First-principles data

We ran transition-state theory on RPBE//r2SCAN+rVV10 on the reaction GeH3* + H* → GeH2* + H2(g) (elimination from an adsorbed fragment; the group's H leaves with the other site's H, and its Ge atom bonds to that site) at the two atoms of one dimer (Si-GeH3 and Si-H) on Si(001)-(2×1) with all other surface sites capped by H (2.36 nm² cell) (remark: not checked against measurements; a lower path may exist; the saddle may be that of another motion) and found that its common logarithm of the reaction rate constant over the barrier (s⁻¹) at T = 400 °C is -3.0, its common logarithm of the reaction rate constant over the barrier (s⁻¹) at T = 600 °C is 1.2, its common logarithm of the reaction rate constant over the barrier (s⁻¹) at T = 800 °C is 3.8 and its common logarithm of the reaction rate constant over the barrier (s⁻¹) at T = 1000 °C is 5.6.
When the reaction HfCl4 → HfCl3* + Cl* (dissociative adsorption) on clean w-ZnO(10-10) (1.34 nm² cell) is calculated with transition-state theory on r2SCAN+rVV10 (remark: this method missed its lab check on barriers), the log₁₀ of the first-order rate constant for reaction from the adsorbed state, in s⁻¹, at 100 °C is 7.7, the log₁₀ of the first-order rate constant for reaction from the adsorbed state, in s⁻¹, at 200 °C is 8.8, the log₁₀ of the first-order rate constant for reaction from the adsorbed state, in s⁻¹, at 300 °C is 9.5 and the log₁₀ of the first-order rate constant for reaction from the adsorbed state, in s⁻¹, at 400 °C is 10.0.
When the reaction N-H* + SiH2(NEt2)2 → N-SiH2(NEt2)* + HNEt2 (first ligand exchange) on β-Si3N4(0001) with 6.0 NH2 and 6.0 NH per nm² (1.50 nm² cell) is calculated with transition-state theory on ωB97M-V//r2SCAN+rVV10 with a CCSD(T) cluster correction (remark: r2SCAN+rVV10 missed its lab check on barriers), the log₁₀ of the first-order rate constant for reaction from the adsorbed state, in s⁻¹, at 100 °C is -4.9, the log₁₀ of the first-order rate constant for reaction from the adsorbed state, in s⁻¹, at 200 °C is -1.3, the log₁₀ of the first-order rate constant for reaction from the adsorbed state, in s⁻¹, at 300 °C is 0.9 and the log₁₀ of the first-order rate constant for reaction from the adsorbed state, in s⁻¹, at 400 °C is 2.5.
We ran transition-state theory on HSE06-D3(BJ)//r2SCAN+rVV10 on the reaction SiH4(g) → SiH3* + H* (dissociative adsorption) at the two atoms of one dimer (bare Ge and bare Ge) on otherwise H-covered Si(001)-2×1 (2.36 nm² cell) (remark: r2SCAN+rVV10 missed its lab check on barriers) and found that its log₁₀ of the first-order rate constant for reaction from the adsorbed state, in s⁻¹, at 800 °C is 9.6 and its log₁₀ of the first-order rate constant for reaction from the adsorbed state, in s⁻¹, at 1000 °C is 10.0.
When the reaction C2H5* → H* + C2H4(g) (β-hydride elimination; the group's β H atom goes to a surface Ga atom that is two bonds from its site) at two bonded surface atoms (Ga-C2H5 and bare As) on otherwise clean GaAs(111)A-2×2 (1.66 nm² cell) is calculated with transition-state theory on RPBE//r2SCAN+rVV10 (remark: not checked against measurements), the common logarithm of the reaction rate constant over the barrier (s⁻¹) at T = 400 °C is 0.8, the common logarithm of the reaction rate constant over the barrier (s⁻¹) at T = 550 °C is 3.0 and the common logarithm of the reaction rate constant over the barrier (s⁻¹) at T = 700 °C is 4.6.
When the reaction O-H* + Si2Cl6 → O-Si(SiCl3)Cl2* + HCl (first ligand exchange; SiCl3 = trichlorosilyl) on low-cristobalite SiO$_{2}$(101) with 4.9 single silanol groups per square nanometre (1.63 nm² cell) is calculated with transition-state theory on ωB97M-V//r2SCAN+rVV10 (remark: r2SCAN+rVV10 missed its lab check on barriers), the log₁₀ of the first-order rate constant for reaction from the adsorbed state, in s⁻¹, at 300 °C is 5.2 and the log₁₀ of the first-order rate constant for reaction from the adsorbed state, in s⁻¹, at 400 °C is 6.2.
When the etch step *RuF4 + *F → RuF5(g) (the Ru is an adatom, and takes F from the terrace) on Ru(0001) + 4.0 F nm⁻² (terrace) (1.01 nm² cell) is calculated with transition-state theory on RPBE//r2SCAN+rVV10 (remark: not checked against measurements; its electronic state is in doubt; the products lie above the transition state), the log10 of the first-order rate constant for the step from the initial state, in s⁻¹, at 25 °C is 4.2, the log10 of the first-order rate constant for the step from the initial state, in s⁻¹, at 250 °C is 7.8 and the log10 of the first-order rate constant for the step from the initial state, in s⁻¹, at 600 °C is 9.7.
We ran transition-state theory on r2SCAN+rVV10 on the reaction Sb (adatom) + As (top layer) → Sb (top layer) + As (adatom) (an adatom's exchange into the top layer) on clean InAs(110) surface (1.57 nm² cell) (remark: not checked against measurements; a lower path may exist) and found that its common logarithm of the reaction rate constant over the barrier (s⁻¹) at T = 400 °C is 5.5, its common logarithm of the reaction rate constant over the barrier (s⁻¹) at T = 550 °C is 6.8 and its common logarithm of the reaction rate constant over the barrier (s⁻¹) at T = 700 °C is 7.6.
When the etch step *RhCl2 + *Cl → RhCl3(g) (the Rh is an adatom, and takes Cl from the terrace) on Rh(111) + 6.0 Cl nm⁻² (terrace) (0.99 nm² cell) is calculated with transition-state theory on rev-vdW-DF2//r2SCAN+rVV10 (remark: not checked against measurements; another form of the site takes a further ligand with no barrier; its electronic state is in doubt; r2SCAN+rVV10's magnetism here may be an artefact; the products lie above the transition state), the log10(k [s⁻¹]) of the activated step at 25 °C is 9.0, the log10(k [s⁻¹]) of the activated step at 250 °C is 10.4 and the log10(k [s⁻¹]) of the activated step at 600 °C is 11.2.
We ran transition-state theory on RPBE//r2SCAN+rVV10 on the reaction O-H* + O-Co(C5H5)* → (O)2Co* + CpH (later ligand exchange; following O-H* + CoCp2 → O-Co(C5H5)* + CpH; the grafted Co is bonded to one O and two OH of the surface) on OH-terminated α-Al$_{2}$O$_{3}$(0001) with a bridging-OH coverage of 15.3 per nm² (1.37 nm² cell) (remark: r2SCAN+rVV10 missed its lab check on barriers; a spin crossing wasn't calculated; the products lie above the transition state; the reference surface isn't in its lowest form; the surface rearranged as it relaxed) and found that its lg(k/s⁻¹), path start → TS, at 100 °C is -5.9, its lg(k/s⁻¹), path start → TS, at 200 °C is -2.1, its lg(k/s⁻¹), path start → TS, at 300 °C is 0.4 and its lg(k/s⁻¹), path start → TS, at 400 °C is 2.2.
We ran transition-state theory on rev-vdW-DF2//r2SCAN+rVV10 on the reaction O-H* + O-Zr(C5H5)(NMe2)2* → (O)2Zr(C5H5)(NMe2)* + HNMe2 (later ligand exchange; following O-H* + ZrCp(NMe2)3 → O-Zr(C5H5)(NMe2)2* + HNMe2; the grafted Zr is bonded to two O of the surface) on OH-terminated amorphous InGaZnO$_{4}$ (6.9 OH/nm²) (1.16 nm² cell) (remark: r2SCAN+rVV10 missed its lab check on barriers; a higher saddle may lie on the way; may be largely strain; one patch of a glass that a learned potential made; the products lie above the transition state) and found that its common logarithm of the reaction rate constant over the barrier (s⁻¹) at T = 100 °C is 2.8, its common logarithm of the reaction rate constant over the barrier (s⁻¹) at T = 200 °C is 4.8, its common logarithm of the reaction rate constant over the barrier (s⁻¹) at T = 300 °C is 6.2 and its common logarithm of the reaction rate constant over the barrier (s⁻¹) at T = 400 °C is 7.1.
We ran transition-state theory on HSE06-D3(BJ)//r2SCAN+rVV10 on the reaction BH3(g) → BH2* + H* (dissociative adsorption) at neighbouring atoms of two dimers in one row (bare Ge and bare Ge) on clean Ge(001) 2×1 (2.56 nm² cell) (remark: r2SCAN+rVV10 missed its lab check on barriers) and found that its log₁₀ of the first-order rate constant for reaction from the adsorbed state, in s⁻¹, at 300 °C is 6.9, its log₁₀ of the first-order rate constant for reaction from the adsorbed state, in s⁻¹, at 400 °C is 7.9 and its log₁₀ of the first-order rate constant for reaction from the adsorbed state, in s⁻¹, at 500 °C is 8.6.
When the etch step *NiCl + *Cl → NiCl2(g) (the Ni is an adatom, and takes Cl from the terrace) on NiAl(110) with 4.3 Cl per nm² on its terrace (0.92 nm² cell) is calculated with transition-state theory on rev-vdW-DF2//r2SCAN+rVV10 (remark: not checked against measurements; its electronic state is in doubt; the products lie above the transition state), the log10 of the first-order rate constant for the step from the initial state, in s⁻¹, at 25 °C is 7.4, the log10 of the first-order rate constant for the step from the initial state, in s⁻¹, at 250 °C is 9.4 and the log10 of the first-order rate constant for the step from the initial state, in s⁻¹, at 600 °C is 10.5.
We ran transition-state theory on r2SCAN+rVV10 on the reaction Mg(C5H5)2(g) + H* → MgC5H5* + C5H6(g) (exchange with a surface group; the molecule's C atom bonds to the surface group's H atom, and the rest of the molecule stays on the surface) at a surface P atom on H-covered 2×2 InP(001) surface (one H on each dimer, 1.39 nm² cell) (remark: not checked against measurements; the products lie above the transition state) and found that its log₁₀ of the first-order rate constant for reaction from the adsorbed state, in s⁻¹, at 400 °C is 7.8, its log₁₀ of the first-order rate constant for reaction from the adsorbed state, in s⁻¹, at 550 °C is 8.7 and its log₁₀ of the first-order rate constant for reaction from the adsorbed state, in s⁻¹, at 700 °C is 9.3.
When the etch step *NH2 + *NH → *N + NH3(g) (NH3 forming from NH2 and a neighbouring NH; once the site has reacted with 3 HCl) on bare AlN(10-10) (0.93 nm² cell) is calculated with transition-state theory on ωB97M-V//r2SCAN+rVV10 (remark: not checked against measurements; the initial surface may have a lower form; the products lie above the transition state), the log10(k [s⁻¹]) of the activated step at 25 °C is -40.6, the log10(k [s⁻¹]) of the activated step at 250 °C is -17.3 and the log10(k [s⁻¹]) of the activated step at 600 °C is -4.8.
When the etch step *TiF2 + *O + HF(g) + HF(g) → *TiF2-F + *O-H + HF(g) (HF splitting its H-F bond over TiF2 and O, with a second HF as the proton's relay) on fluorinated (110) facet of rutile-phase TiO$_{2}$ bearing 5.2 terminally bonded and 5.2 bridge-bonded fluorine atoms per nm² (at a site where one Ti atom starts bonded to O at 1.86, O at 1.90, O at 1.90, O at 2.02, F at 1.97, F at 1.97 Å, 1.15 nm² cell) is calculated with transition-state theory on HSE06-D3(BJ)//r2SCAN+rVV10 (remark: not checked against measurements; sensitive to the slab's thickness; the surface is metastable, as it has a lower form), the log10 of the first-order rate constant in s⁻¹ for reaction of the adsorbed reactant at 25 °C is -9.9, the log10 of the first-order rate constant in s⁻¹ for reaction of the adsorbed reactant at 250 °C is -1.3 and the log10 of the first-order rate constant in s⁻¹ for reaction of the adsorbed reactant at 600 °C is 3.2.
We ran transition-state theory on r2SCAN+rVV10 on the reaction SiH2Cl2(g) → SiHCl2* + H* (dissociative adsorption) at the two atoms of one dimer (bare Si and bare Si) on clean Si(001)-(2×1) with one P atom in the nearest equivalent top-layer site not bonded to the reaction site (2.36 nm² cell) (remark: this method missed its lab check on barriers) and found that its log₁₀ of the first-order rate constant for reaction from the adsorbed state, in s⁻¹, at 800 °C is 10.4 and its log₁₀ of the first-order rate constant for reaction from the adsorbed state, in s⁻¹, at 1000 °C is 10.5.
We ran transition-state theory on r2SCAN+rVV10 on the etch step *NbCl2 + *Cl → NbCl3(g) (the Nb is an adatom, and takes Cl from the terrace) on Nb(110) + 0.8 Cl nm⁻² (terrace) (1.23 nm² cell) (remark: not checked against measurements; a higher saddle may lie on the way; the products lie above the transition state; the saddle may be that of another motion) and found that its log10(k [s⁻¹]) of the activated step at 25 °C is 1.4, its log10(k [s⁻¹]) of the activated step at 250 °C is 6.1 and its log10(k [s⁻¹]) of the activated step at 600 °C is 8.6.
We ran transition-state theory on rev-vdW-DF2//r2SCAN+rVV10 on the reaction H* + Cl* → HCl(g) (recombinative desorption) at the two atoms of one dimer (Ge-H and Sn-Cl) on otherwise clean Ge(001)-(2×1) surface (2.56 nm² cell) (remark: r2SCAN+rVV10 missed its lab check on barriers; the products lie above the transition state; the reference surface relaxed to a lower form) and found that its common logarithm of the reaction rate constant over the barrier (s⁻¹) at T = 300 °C is 1.7, its common logarithm of the reaction rate constant over the barrier (s⁻¹) at T = 400 °C is 3.4 and its common logarithm of the reaction rate constant over the barrier (s⁻¹) at T = 500 °C is 4.6.
When the etch step *WF4 + *F → WF5(g) (the W is an adatom, and takes F from the terrace) on W(110) + 0.9 F nm⁻² (terrace) (1.13 nm² cell) is calculated with transition-state theory on r2SCAN+rVV10 (remark: not checked against measurements; a higher saddle may lie on the way; the products lie above the transition state), the log10(k [s⁻¹]) of the activated step at 25 °C is -1.9, the log10(k [s⁻¹]) of the activated step at 250 °C is 4.0 and the log10(k [s⁻¹]) of the activated step at 600 °C is 7.2.